We ran r²SCAN on InFeRh4Al2 (space group P4/mmm) (remark: not the ground state) and found that its net magnetization is 0.56 μ_B/atom.
We ran HSE on SrFeCr2O8 (space group P-3m1, no. 164) (uniaxial strain ε = +2% along [11-20]) and found that its DOS near E_F (about ±0.4 eV) is 0.148 states/eV per atom, its spin polarization near E_F is -100 % and its largest on-site spin moment is 4.046 Bohr magnetons.
When NaAg2AlH6 (space group Fm-3m, no. 225) is calculated with r²SCAN, the hole effective mass (harmonic mean over directions) is 0.933 m_0.
We ran rSCAN on IrCoIn2 (space group P4/mmm) and found that its net magnetization is 0.22 μ_B/atom.
When Co7Ni2Cu (space group P3m1, no. 156) (at 8 gigapascals) is calculated with GGA-PBEsol, the relative volume change is -3.179 %.
When Ti2Cl3Br3 (space group Amm2) (-1.5% biaxial strain in the (010) plane) is calculated with r2SCAN+D3(BJ), the lattice parameter a is 5.724 Å, the b-axis length is 11.17 Å, the lattice parameter c is 6.341 Å, the theoretical density is 3.619 g/cm³, the mean nearest-neighbor separation is 2.452 Å and the minimum first-shell coordination distance d_min of Br is 2.508 Å.
When C2Cl4N3P (space group Cmcm, no. 63) is calculated with DFT-LDA, the atomic volume is 17.7 Å3/atom.
We ran DFT-LDA on Cr2N (dichromium nitride) (space group I41/amd, no. 141) and found that its DOS near E_F (about ±0.2 eV) is 0.923 states/eV per atom.
When C4H12Br4FeAs (space group F-43m, no. 216) (at 3 gigapascals) is calculated with HSEsol, the hole effective mass (harmonic mean over directions) is 0.778 m_0 and the largest on-site spin moment is 3.947 Bohr magnetons.
When Sn3S5Te (space group P31m, no. 157) is calculated with r2SCAN+D3(BJ), the ΔH_f is -0.48 eV/atom.
We ran GGA-PBEsol on HfV2NiSi4 (space group Pm, no. 6) and found that its atomic volume is 13.6 Å3/atom.
We ran MACE-MPA-0 (machine-learned potential) on Ag3Pd5 (space group Cm) and found that its E − E(Imm2 ordering) is -3.780 meV atom⁻¹.
We ran SevenNet-l3i5 (machine-learned potential) on ZrTaSi3C5 (space group Cm, no. 8) and found that its ΔH_f is -0.08 eV/atom.
When Co2VGeSi2 (space group P4/mmm) is calculated with MACE-MPA-0 (machine-learned potential), the second-order elastic constant C44 is 45.96 GPa, the ν_H is 0.395, the polycrystalline longitudinal sound velocity is 6.255 km/s, the transverse wave speed c_T in a polycrystalline solid is 2.611 km/s and the elastic-constant Debye temperature T_D is 387.9 K.
We ran DFT-LDA on Ir2ZnAl (space group Fm-3m, no. 225) (remark: doubtful) and found that its DOS near E_F (about ±0.4 eV) is 0.280 states/eV per atom.
We ran GGA-PBEsol on ScTiCu (space group P-62m) and found that its DOS near E_F (about ±0.2 eV) is 1.400 states/eV per atom, its spin polarization near E_F is 15.39 % and its largest on-site spin moment is 0.248 Bohr magnetons.
We ran GGA-PBEsol on LiKPb2Cl6 (space group R3, no. 146) (constrained to the LiAgPb2Cl6 lattice) and found that its median energy of optical excitations is 6.537 eV.
When NbB2 (niobium diboride) (space group P6/mmm, no. 191) (constrained to the CrB2 lattice) is calculated with GGA-PBEsol, the frequency of the lowest Γ-point optical mode (negative values denote imaginary frequencies) is 610.2 cm-1.
When HfNiSi2 (space group Pmn21, no. 31) is calculated with SevenNet-0 (machine-learned potential) (remark: without LO-TO splitting), the highest Γ-point phonon frequency is 380 cm-1.
We ran HSE on ST12 germanium and found that its calculated min. direct gap is 0.999 eV.
We ran HSE06+D3(BJ) on C10H4Cl4N2O2 (space group C2/c) (at 1.5 GPa) and found that its calculated VBM–CBM gap is 3.50 eV.
We ran HSE on Ti3Pd4 (space group I4/mmm, no. 139) and found that its calculated VBM–CBM gap is 0.00 eV.
We ran GGA-PBEsol on Zn3SeTe2 (space group C222, no. 21) and found that its frequency of the lowest Γ-point optical mode (negative values denote imaginary frequencies) is 41.58 cm-1.
When double perovskite Ba2YSbO6 (space group Fm-3m, no. 225) is calculated with SCAN+rVV10, the median energy of optical excitations is 9.665 eV.
When SnPb5Se5Te (space group P3m1, no. 156) is calculated with r²SCAN, the ΔH_f is -0.60 eV/atom.
When C4H6N2Te3 (space group P21/c, no. 14) is calculated with rVV10, the calculated min. direct gap is 1.321 eV.
When Pb3CdSSe3 (space group P4mm, no. 99) ((001) biaxial strain, ε = +1%) is calculated with PET-OMat-S (machine-learned potential), the atomic volume is 28.3 Å3/atom.
We ran mBEEF on La2FeIr4Ge3 (space group P-4m2, no. 115) (remark: not the ground state) and found that its calculated VBM–CBM gap is 0.00 eV.
When Ti3Pt3Ge2Si (space group Imm2, no. 44) is calculated with r²SCAN, the atomic volume is 17.3 Å3/atom.
When Fe5PtPdNi3 (space group P4mm, no. 99) is calculated with GGA-PBEsol, the calculated VBM–CBM gap is 0.00 eV.
We ran HSE on K2TaNbO6 (space group R3m, no. 160) and found that its calculated VBM–CBM gap is 3.72 eV. In experiments on KTa0.5Nb0.5O3 (alloy), the band gap is 3.6 eV.
When Ti5Ni3 (space group P4/mmm) is calculated with MEAM (force field), the bulk modulus B_0 is 131 GPa.